## OH-terminated m-HfO<sub>2</sub>(-111) (terminal OH: 2.3 nm⁻², bridging OH: 2.3 nm⁻²), Cl atom (in Cl2OV; bonded to V, and to Hf of the surface) of the adsorbed product of the step O-H* + VOCl3 → O-VOCl2* + HCl, 0.76 nm⁻² coverage
r2SCAN+rVV10 results
remark: the product may have lower forms
r(Cl-V): 2.35 Å
Cl–Hf bond length to the surface: 2.67 Å
perpendicular height above the outermost heavy atom of the adsorbate-free substrate: 0.8 Å